Computed values

r2SCAN ΔSCF gives a Ga atom (with a share of the trapped electrons; neighbours O at 1.86, 1.91 and 2.17 Å; nearest metal Ga at 2.53 Å; 2.53 Å from the defect) at interstitial H (charge -1; as a hydroxyl; nearest metals Zn at 2.4 Å, Zn at 2.5 Å, Ga at 2.5 Å, Zn at 2.9 Å and Zn at 3.1 Å) in amorphous InGaZnO4 generated with a cooling rate of 270 K/ps (remark: not checked against measurements; a learned potential made the glass; metals trap two of the electrons, and in HSE06 such forms are almost never as stable as charge +1; without the cell's charged background, about 0.2 eV higher per unit of positive charge) a core-level Ga 2p binding-energy shift (relative to its element's mean in the defect-free film) of -0.37 eV.